Computed values

Calculations on Tl2Te3O7 (P-1) (300 K) with r2SCAN yield an upper cut-off frequency enclosing 50% of the integrated spectral thermal conductivity κ(ω) of 40 1/cm and an upper cut-off frequency enclosing 90% of the integrated spectral thermal conductivity κ(ω) of 406 1/cm. With r2SCAN+rVV10, we obtain for ZnCa2Sb2 (Ibam) (600 K) an upper cut-off frequency enclosing 50% of the integrated spectral thermal conductivity κ(ω) of 31 1/cm and an upper cut-off frequency enclosing 90% of the integrated spectral thermal conductivity κ(ω) of 89 1/cm. With r2SCAN+rVV10, we obtain for alpha-mercurous molybdate (600 K) an upper cut-off frequency enclosing 50% of the integrated spectral thermal conductivity κ(ω) of 33 1/cm and an upper cut-off frequency enclosing 90% of the integrated spectral thermal conductivity κ(ω) of 326 1/cm. Calculations on ScGeTaO6 (P42nm) (at 600 K) with r2SCAN yield an upper cut-off frequency enclosing 50% of the integrated spectral thermal conductivity κ(ω) of 78 1/cm and an upper cut-off frequency enclosing 90% of the integrated spectral thermal conductivity κ(ω) of 263 1/cm. Calculations on Sn7TiO16 (Immm) (300 K) with r2SCAN yield an upper cut-off frequency enclosing 50% of the integrated spectral thermal conductivity κ(ω) of 85 1/cm and an upper cut-off frequency enclosing 90% of the integrated spectral thermal conductivity κ(ω) of 189 1/cm. With r2SCAN, we obtain for Cr5KS8 (C2/m) (300 K) an upper cut-off frequency enclosing 50% of the integrated spectral thermal conductivity κ(ω) of 105 1/cm and an upper cut-off frequency enclosing 90% of the integrated spectral thermal conductivity κ(ω) of 204 1/cm. Calculations on TaCu3TeSe2S (Cm) (600 K) with r2SCAN yield an upper cut-off frequency enclosing 50% of the integrated spectral thermal conductivity κ(ω) of 32 1/cm and an upper cut-off frequency enclosing 90% of the integrated spectral thermal conductivity κ(ω) of 60 1/cm. Calculations on BiZn2O2(PO4) (Pnma) (at 300 K) with r2SCAN yield an upper cut-off frequency enclosing 50% of the integrated spectral thermal conductivity κ(ω) of 49 1/cm and an upper cut-off frequency enclosing 90% of the integrated spectral thermal conductivity κ(ω) of 243 1/cm.